DFT results

- orthorhombic ordered Ga₀.₆Al₀.₄Sb (Imm2): r²SCAN cell parameter a 4.357 Å, b-axis lattice constant 21.76 Å, unit-cell edge length c 6.148 Å, ρ_calc 4.968 g/cm^3, mean nearest-neighbour distance 2.660 Å, minimum distance between any two atoms 2.656 Å
- rhombohedral Ni₂Cu₃ (R3̄m), Pt at the Ni position (PtNi), dopant: Pt, 25%: GGA-PBEsol cell parameter a 2.553 Å, unit-cell edge length c 30.68 Å, doped-site bond distance d_avg, averaged over the 12 nearest neighbours 2.618 Å, relative change in volume per atom 6.377 %